- Lu2Ni12P7 (#174), r2SCAN-optimized geometry: HSE06 + Boltzmann transport with a constant relaxation time (remark: the same calculation in r2SCAN missed its lab check on Hall coefficients for a constant mean free path; a component's sign depends on the scattering that is assumed; so anisotropic that a polycrystal's value can lie far from the mean) ordinary weak-field Hall coefficient at 295 K (negative if electron-like) (field along a) 1.82 ×10⁻¹⁰ m³/C, ordinary weak-field Hall coefficient at 295 K (negative if electron-like) (field along c) -1.87 ×10⁻¹⁰ m³/C, ordinary weak-field Hall coefficient at 295 K (negative if electron-like) (averaged over directions) 0.592 ×10⁻¹⁰ m³/C
- titanium-doped HfO2 in the polar Pca2_1 phase, Ti on 6.25% of cation sites, (111) layer strained biaxially by -3%, random alloy modelled by a single Hf30Ti2O64 SQS, no domain walls, long axis as 1 and polarization direction as 3, fluorite taken as the nonpolar reference: r2SCAN+rVV10 (remark: not checked against measurements) piezoelectric constant d33,f of a clamped film (along its normal) -2.51 pm/V
- bare Cu(111) following bromine adsorption, 4.6 × 10¹⁴ cm⁻² Br added, removal of one surface atom as CuBr2(g), surface area of 0.66 nm² per cell: r2SCAN+rVV10 (remark: not checked against measurements; an upper bound) removal energy (at the easiest site found, with any ligands taken from the surface) 5.40 eV
- fcc Cu(001) / Ru-terminated CsCl-type RuAl(001) junction, lower crystal first, 13:10 ratio of surface cells, max. strain 1.7%, 15° between close-packed directions of adjacent crystals: DFT (PBEsol) (remark: the same calculation in r2SCAN missed its lab check; an idealized interface; a layer is distorted or partly rebuilt; a lower structure may exist) work of adhesion (between the lower Cu and the upper RuAl) 3.66 J/m²
- amorphous HfOF2, ligand transfer F* + AlCl(CH3)2 → CH3* + AlFCl(CH3), which hands CH3 to a top Hf atom (originally bonded to 6 F), surface area of 1.39 nm² per cell: transition-state theory on rev-vdW-DF2//r2SCAN+rVV10 (remark: r2SCAN+rVV10 missed its lab check on barriers; a higher saddle may lie on the way; a lower path may exist; one site of one small amorphous model; the barrier may be largely the molecule's release from another site; the products lie above the transition state) log10 of the rate of crossing the barrier in s⁻¹ (from the gas at 1 Torr, per free site, 350 °C) 1.3, log10 of the rate constant of crossing the barrier in s⁻¹ (from the adsorbed state, 150 °C) -3.0, log10 of the rate constant of crossing the barrier in s⁻¹ (from the adsorbed state, 250 °C) -0.2, log10 of the rate constant of crossing the barrier in s⁻¹ (from the adsorbed state, 350 °C) 1.7
- Ti_Mo-V_Te defect pair in a free-standing 2H-MoTe2 monolayer: rev-vdW-DF2 (remark: not checked against measurements) binding energy (positive if they attract) (between neutral defects) 0.26 eV
- a free-standing (-111) film of 5 cation layers cut from monoclinic (P21/c) HfO2, with 5 H2O taken up on each face per 44 Å² cell: PBEsol on r2SCAN+rVV10 geometries (remark: not checked against measurements) energy relative to the bulk monoclinic (P21/c) phase and free H2O at 0 K -224.4 meV per cation
- amorphous In-Zn mixed oxide with a molar In-to-Zn ratio of 1:3, O atom (bonded to 2 In and 2 Zn; to 3 In and 2 Zn without the defect; 2.83 Å from the defect) at an O vacancy holding one H (charge +1; as H on metal; the missing O was bonded to 1 In and 3 Zn; nearest metals Zn at 2.0 Å, Zn at 2.0 Å, In at 2.4 Å, Zn at 2.4 Å and Zn at 3.2 Å): HSE06 on r2SCAN geometries (remark: such values missed their lab check; a learned potential made the glass) quadrupole coupling C_Q of ¹⁷O 1.61 MHz
- a-SiO2 slab with 4.1 surface OH per nm², reaction O-H* + Mo(cht)(CO)3 → O-Mo(CO)3(cht·H)* (Mo(cht)(CO)3 = tricarbonyl(cycloheptatriene)molybdenum) at a full inhibitor layer of butylphosphonic acid (bound by BuPO3H2 + OH* → PC4H10O3* + H2O; 3.4 per nm²), A = 1.45 nm² per cell: ωB97M-V//r2SCAN+rVV10 (remark: not checked against measurements; an unconfirmed saddle; one patch of a glass that a learned potential made; the slab has a lower form) transition-state energy (relative to the separated reactants) 2.28 eV, activation barrier (from the adsorbed state) 3.10 eV, shift of the transition-state energy by the inhibitor (inhibited less uninhibited surface, each at its best site) 2.25 eV
- adsorbed N2 on Ru(10-15): r2SCAN+rVV10//rev-vdW-DF2 (remark: the same calculation in rev-vdW-DF2 missed its lab check) adsorption energy (negative if bound) -1.20 eV, formation energy (against NH3(g) and H2(g)) 0.79 eV
- F-substituted a-InGaZnO4 (initially bare, 0.9 O nm⁻² replaced, 2 F for each), surface area of 1.16 nm² per cell: rev-vdW-DF2//r2SCAN+rVV10 (remark: one patch of a glass that a learned potential made) shift of the vacuum level from the unmodified surface (against the potential deep in the slab) -0.34 eV
- the gas-phase reaction Ni(C2Me2)(CO)3 → Ni(C2Me2)(CO)2 + CO, C2Me2: 2-butyne: a collision-limit estimate on r2SCAN-D4//PBE0-D3(BJ) (remark: not checked against measurements) log10 of an upper bound on the high-pressure rate constant in s⁻¹ (200 °C) 9.8, log10 of an upper bound on the high-pressure rate constant in s⁻¹ (300 °C) 11.0, log10 of an upper bound on the high-pressure rate constant in s⁻¹ (400 °C) 11.8
- amorphous In-Ga-Zn-O (In:Ga:Zn = 5:1:3), 10 non-hydroxyl O atoms (those within 4 Å of the defect) at interstitial H (charge -1; as a hydroxyl; nearest metals Zn at 2.4 Å, Zn at 2.4 Å, In at 2.7 Å, In at 2.7 Å and Ga at 2.7 Å): r2SCAN meta-GGA (remark: not checked against measurements; a learned potential made the glass; it may ionize in a larger cell; metals trap two of the electrons, and in HSE06 such forms are almost never as stable as charge +1; without the cell's charged background, about 0.2 eV higher per unit of positive charge) mean initial-state O 1s binding-energy shift (relative to the same atoms without the defect) 0.10 eV
- elementary step SiClI2* + * → SiI2* + Cl* on tetragonal MoSi2(112) with Si termination: r2SCAN+rVV10//rev-vdW-DF2 (remark: the same calculation in rev-vdW-DF2 missed its lab check; the saddle is mainly another motion than the bond's breaking) activation barrier from the adsorbed reactant 0.23 eV
- SiMe3F adsorbed on bare C54-TiSi2(001), molecularly adsorbed at 0.64 per nm²: r2SCAN+rVV10 (remark: the thin slab distorts; the surface is metastable, as it has a lower form; at best metastable, as a reacted form is lower in r2SCAN+rVV10) deformation energy of the surface 0.05 eV, deformation energy of the adsorbate 0.06 eV, interaction energy of the deformed adsorbate and surface -1.06 eV, nonlocal dispersion term of the adsorption energy -0.31 eV
- bare Cu2O(111) surface, ordered monolayer of the thiol C11H25NS (R-SH → RS* + H*, R = 11-aminoundecyl, H* on a surface anion), surface density 4.84 molecules per nm², 3 in each cell: BEEF-vdW on rev-vdW-DF2 geometries (remark: this kind of calculation missed its lab check; such changes were mostly too negative; a non-stoichiometric surface may be more stable; the molecules pull a cation off the surface, and may etch it) change in work function on coating (the step in the vacuum level, with no band bending) -1.49 eV
- Si(100)-(2×1):H with one H per dimer atom versus amorphous SiO2 with 4.1 OH nm⁻², initial uptake of tricarbonyl(trimethylenemethane)ruthenium after the inhibitor acetic acid (100 Pa; a full layer wherever it stays), gas-phase precursor at a pressure of 10 Pa: transition-state theory on ωB97M-V//r2SCAN+rVV10 (no better than guessing on published processes) (remark: r2SCAN+rVV10 missed its lab check on sticking probabilities; first steps on ideal surfaces, not a film's selectivity; one patch of a glass that a learned potential made; the reference surface relaxed to a lower form; the slab has a lower form; this approach missed its lab check on selectivity; uptake on H-terminated Si is rough; uptake on SiO2 may be too high) log10 of the uptake rate on H-terminated Si over that on SiO2 (150 °C) 1.3, log10 of the uptake rate on H-terminated Si over that on SiO2 (250 °C) 1.5
- the reaction Al(C2H5)F2* → Al(C2H5)F* + F* on Al-terminated Al3Ta(110): rev-vdW-DF2 (remark: this method missed its lab check; the top lies below the separated reactants or products) activation barrier from the adsorbed reactant 0.66 eV, energy of the transition state relative to the gas-phase reactant -1.50 eV
- GaN, point defect Li_Ga, defect charge -2, conc. 1E20 cm-3, w/o free-carrier scattering, directional avg.: r2SCAN + T-matrix and Boltzmann transport (remark: this method missed its lab check on dopants that give free carriers; the defect's scattering is probably a little low) lattice thermal conductivity at 300 K (free paths limited by boundaries to 20 nm) 16.3 W/(m K), lattice thermal conductivity at 300 K (free paths limited by boundaries to 100 nm) 36.4 W/(m K), lattice thermal conductivity at 300 K (free paths limited by boundaries to 1000 nm) 73.5 W/(m K)
- TiTaN2 (#141), point defect Al_i, atomically ordered alloy: optB86b-vdW on r2SCAN geometries (remark: not checked against measurements) solution energy (against bulk Al) 7.88 eV
- amorphous In-Ga-Zn-O (In:Ga:Zn = 1:1:4), O atom (bonded to 2 In, 1 Ga and 1 Zn at 1.92 to 2.29 Å), pristine, quenched model 3: r2SCAN meta-GGA (remark: such values missed their lab check; a learned potential made the glass) quadrupole coupling C_Q of ¹⁷O -2.29 MHz, field-gradient asymmetry η 0.71
- O interstitial in an amorphous In-Ga mixed oxide (In:Ga = 2:1 by moles of metal), peroxide configuration when the defect charge is 0, one O coordinated to In at 2.10 and 2.12 Å, the other to In at 2.27 and 2.33 Å, Fermi energy at the conduction band edge, relative to ½O2: HISS (remark: a learned potential made the glass; not checked against measurements, and a related check on crystals missed; a single hole may be bound too weakly; one site in one model) formation energy (charge -1) 0.51 eV
- CH3CHCH2* on Al-terminated RuAl(100): rev-vdW-DF2 shortest bond from adsorbate C to surface Al 2.03 Å, longest C-H bond length within the adsorbate 1.12 Å, longest C-C bond length within the adsorbate 1.56 Å
- amorphous Si3N4 slab bearing 4.3 NH2 and 4.3 NH per square nanometer of surface, etch step (*N)2SiF2 + H2O(g) → (*N)SiF2(OH) + *NH (H2O breaking the Si-N back bond; once the site has reacted with 1 HF; the site also has a dative bond to *NH), at the Si that starts bonded to F at 1.64, F at 1.68, N at 1.86, N at 1.96 and N at 1.97 Å, whose 1.96 Å bond breaks, 1.16 nm² cell: HSE06-D3(BJ)//r2SCAN+rVV10 (remark: not checked against measurements; one patch of a glass that a learned potential made; one site of one small amorphous model; other bonds change too; the surface is metastable, as it has a lower form) reaction energy (from the separated reactants to the product, at the best site found) -3.91 eV
- h-BN, point defect Ir_B: DD-RSH-CAM zero phonon line (electron capture at charge +1) 4.51 eV, relaxation energy (electron capture at charge +1) 0.66 eV, mean phonon energy (electron capture at charge +1) 99 meV, classical barrier to nonradiative capture (electron capture at charge +1) 5.61 eV, emission peak if radiative (electron capture at charge +1) 3.85 eV, emission width at 300 K (electron capture at charge +1) 0.62 eV
- O-atom loss on electron ionization of gaseous CrOBr2 (products: CrBr2⁺ + O + 2 e⁻): PBE0-D3(BJ)//ωB97X-D3(BJ) (remark: not checked against measurements) thermochemical threshold energy at 0 K 13.76 eV
- gas-phase reaction Fe(C4H6)(CO)3 → Fe(C4H6)(CO)2 + CO, C4H6: butadiene: a collision-limit estimate on PBE0-D3(BJ) (remark: not checked against measurements; a ground state's spin is unsure) log10 of an upper bound on the high-pressure rate constant in s⁻¹ (200 °C) 0.4, log10 of an upper bound on the high-pressure rate constant in s⁻¹ (300 °C) 3.7, log10 of an upper bound on the high-pressure rate constant in s⁻¹ (400 °C) 6.1
- gaseous SnF3(NH2), name: amidotrifluorotin: B2GP-PLYP-D3(BJ)//ωB97X-D3(BJ) (remark: not checked against measurements) vertical ionization energy 11.53 eV, adiabatic ionization energy 10.46 eV, vertical electron affinity 0.72 eV, adiabatic electron affinity 1.74 eV, anion vertical detachment energy 3.30 eV
- (2×2) phase of fcc-site O on Ir(111) at 1/4 ML coverage, C atom (in C5H5Ru; bonded to H, 2 C and Ru; one of 5 alike) of the adsorbed product of the step RuCp2 → Ru(C5H5)* + C5H5*, θ = 0.98 nm⁻²: RPBE ΔSCF on r2SCAN+rVV10 geometries (remark: not checked against measurements; the product may have lower forms) core-level C 1s binding-energy shift (relative to C bonded to H, 2 C and Ru in gaseous RuCp2, after adding the adsorbate-free surface's work function) -0.14 eV
- antipolar orthorhombic (Pbca) ZrO2 with Ti on 3.12% of the cation sites, stress-free, one quasi-random Zr31TiO64 cell: HSE06 on r2SCAN+rVV10 geometries (remark: not checked against measurements) energy relative to the polar Pca21 phase -5.0 meV per formula unit
- amorphous In-Ga-Zn-O (In:Ga:Zn = 1:1:2), Zn atom (with a share of the trapped electrons; neighbours O at 1.98, 2.00 and 2.12 Å; nearest metal Zn at 2.74 Å; 4.29 Å from the defect) at interstitial H (charge -1; as a hydroxyl; nearest metals Zn at 2.4 Å, Zn at 2.4 Å, Zn at 2.5 Å, Ga at 2.8 Å and In at 3.0 Å): LAK ΔSCF on r2SCAN geometries (remark: not checked against measurements; a learned potential made the glass; it may ionize in a larger cell; metals trap two of the electrons, and in HSE06 such forms are almost never as stable as charge +1; without the cell's charged background, about 0.2 eV higher per unit of positive charge) core-level Zn 2p binding-energy shift (relative to its element's mean in the defect-free film) -0.30 eV
- Si(100)-(2×1) with coadsorbed NH2 and H (one pair per dimer, all NH2 along one edge of the dimer row), band of the bend of SiH bonded to three Si (6 modes per cell) at the reacting site before the step N-H* + HfCl4 → N-HfCl3* + HCl, in-plane cell area of 1.2 nm²: DFT (PBEsol) (remark: not checked against measurements; rough, from few k-points) infrared intensity (per cell, summed over both in-plane directions) 1700 km/mol